DFT results

Q: What does r2SCAN+rVV10 give for In$_{4}$S$_{3}$ in No. 58?
A: The vibrational Helmholtz energy A$_{vib}$ at 50 K is 26 meV/atom, the vibrational Helmholtz energy A$_{vib}$ at 100 K is 20 meV/atom, the vibrational Helmholtz energy A$_{vib}$ at 200 K is -6 meV/atom, the vibrational Helmholtz energy A$_{vib}$ at 298 K is -42 meV/atom, the vibrational Helmholtz energy A$_{vib}$ at 600 K is -196 meV/atom and the vibrational Helmholtz energy A$_{vib}$ at 1000 K is -460 meV/atom.

Q: What does r2SCAN+rVV10 give for Ag2HgGeTe2Se2 in C2?
A: The vibrational Helmholtz energy A$_{vib}$ at 50 K is 18 meV/atom, the vibrational Helmholtz energy A$_{vib}$ at 100 K is 9 meV/atom, the vibrational Helmholtz energy A$_{vib}$ at 200 K is -23 meV/atom, the vibrational Helmholtz energy A$_{vib}$ at 298 K is -67 meV/atom, the vibrational Helmholtz energy A$_{vib}$ at 600 K is -246 meV/atom and the vibrational Helmholtz energy A$_{vib}$ at 1000 K is -542 meV/atom.

Task: estimate the r2SCAN+rVV10 result for CaY$_{2}$Se$_{4}$ in No. 74.
Answer: vibrational Helmholtz energy A$_{vib}$ at 50 K 26 meV/atom, vibrational Helmholtz energy A$_{vib}$ at 100 K 22 meV/atom, vibrational Helmholtz energy A$_{vib}$ at 200 K 1 meV/atom, vibrational Helmholtz energy A$_{vib}$ at 298 K -32 meV/atom, vibrational Helmholtz energy A$_{vib}$ at 600 K -175 meV/atom and vibrational Helmholtz energy A$_{vib}$ at 1000 K -425 meV/atom

Task: estimate the r2SCAN+U result for SrMnO4 in P21/c.
Answer: vibrational Helmholtz energy A$_{vib}$ at 50 K 67 meV/atom, vibrational Helmholtz energy A$_{vib}$ at 100 K 64 meV/atom, vibrational Helmholtz energy A$_{vib}$ at 200 K 51 meV/atom, vibrational Helmholtz energy A$_{vib}$ at 298 K 31 meV/atom, vibrational Helmholtz energy A$_{vib}$ at 600 K -68 meV/atom and vibrational Helmholtz energy A$_{vib}$ at 1000 K -254 meV/atom

Q: What does r²SCAN give for Ca$_{3}$Fe$_{2}$N$_{4}$ in No. 44?
A: The vibrational Helmholtz energy A$_{vib}$ at 50 K is 61 meV/atom, the vibrational Helmholtz energy A$_{vib}$ at 100 K is 60 meV/atom, the vibrational Helmholtz energy A$_{vib}$ at 200 K is 49 meV/atom, the vibrational Helmholtz energy A$_{vib}$ at 298 K is 30 meV/atom, the vibrational Helmholtz energy A$_{vib}$ at 600 K is -65 meV/atom and the vibrational Helmholtz energy A$_{vib}$ at 1000 K is -246 meV/atom.

Task: estimate the r²SCAN result for Nb$_{4}$B$_{3}$C$_{2}$ in No. 63.
Answer: vibrational Helmholtz energy A$_{vib}$ at 50 K 79 meV/atom, vibrational Helmholtz energy A$_{vib}$ at 100 K 78 meV/atom, vibrational Helmholtz energy A$_{vib}$ at 200 K 72 meV/atom, vibrational Helmholtz energy A$_{vib}$ at 298 K 60 meV/atom, vibrational Helmholtz energy A$_{vib}$ at 600 K -12 meV/atom and vibrational Helmholtz energy A$_{vib}$ at 1000 K -161 meV/atom

Q: What does r²SCAN give for MgCd$_{3}$O$_{4}$ in No. 47?
A: The vibrational Helmholtz energy A$_{vib}$ at 50 K is 47 meV/atom, the vibrational Helmholtz energy A$_{vib}$ at 100 K is 44 meV/atom, the vibrational Helmholtz energy A$_{vib}$ at 200 K is 31 meV/atom, the vibrational Helmholtz energy A$_{vib}$ at 298 K is 9 meV/atom, the vibrational Helmholtz energy A$_{vib}$ at 600 K is -99 meV/atom and the vibrational Helmholtz energy A$_{vib}$ at 1000 K is -300 meV/atom.

Q: What does r2SCAN+rVV10 give for MgH$_{2}$P$_{2}$O$_{6}$·4H$_{2}$O in No. 2?
A: The vibrational Helmholtz energy A$_{vib}$ at 50 K is 184 meV/atom, the vibrational Helmholtz energy A$_{vib}$ at 100 K is 182 meV/atom, the vibrational Helmholtz energy A$_{vib}$ at 200 K is 176 meV/atom, the vibrational Helmholtz energy A$_{vib}$ at 298 K is 166 meV/atom, the vibrational Helmholtz energy A$_{vib}$ at 600 K is 108 meV/atom and the vibrational Helmholtz energy A$_{vib}$ at 1000 K is -11 meV/atom.